the reaction Ru(C2H5)Cp(CO)2* → Ru(C2H4)Cp(CO)2* + H* on Ru(10-11) / optB88-vdW//rev-vdW-DF2 (remark: this method puts whole depositions too far uphill; a ligand is bound by another atom than usual) / ΔE_rxn (species adsorbed separately): -1.82 eV
Ga + Rb system (two neutral atoms in free space), energies in the center-of-mass system, classical scattering by the repulsive branch of the lowest state identified / scalar-relativistic PBE0 (remark: not checked against measurements) / diffusion cross section at 100 eV: 4.26 Å² / diffusion cross section at 300 eV: 2.55 Å² / diffusion cross section at 1000 eV: 1.40 Å² / diffusion cross section at 3000 eV: 0.733 Å²